MgCd3F8 (space group Immm) by DFT (PBEsol) => frequency of the lowest Γ-point optical mode (negative values denote imaginary frequencies) 35.75 cm^-1, average electronic part of the relative permittivity 2.495, zero-frequency electronic refractive index (directional average) 1.579
half-Heusler MgPtSb, -1% (110) biaxial strain by PET-OMat-S (machine-learned potential) (remark: without LO-TO splitting) => top zone-centre optical mode 235 cm^-1
CsScTe2 (space group P63/mmc, #194) by rSCAN => volume per atom 36.1 Å³/atom
GeHgNa2Se4 (space group I-42m, #121) by r²SCAN+SOC => calculated band gap Eg 1.41 eV
Heusler MnRh2Sn (space group Fm-3m, #225) by optB86b-vdW => magnetic moment per atom 1.18 Bohr magnetons per atom [experiment: saturation moment per atom = 0.775 μB (L2_1)]
Mg3O5Sr2 (space group Immm, #71), +0.8% uniaxial deformation along [001] by DFT (PBEsol) (remark: without LO-TO splitting) => top zone-centre optical mode 577 cm^-1
C6Mn2P6Ru (space group P-31m, #162) by hybrid DFT (HSE06) (remark: not the ground state) => calculated band gap Eg 0.71 eV
ordered Ge0.25Si0.75 (space group P-4m2, #115) by PBEsol on HSE06 bands + SOC (remark: doubtful) => orientation-averaged electron mobility at 300 K 1252 cm²/Vs, μe,ab (300 K) 1709 cm²/Vs, c-axis component of the electron mobility tensor at 300 K 337.2 cm²/Vs, μe along the stress axis at 300 K 1709 cm²/Vs, average μe perpendicular to the stress direction at T = 300 K 1023 cm²/Vs, directionally averaged hole mobility at 300 K 983.6 cm²/Vs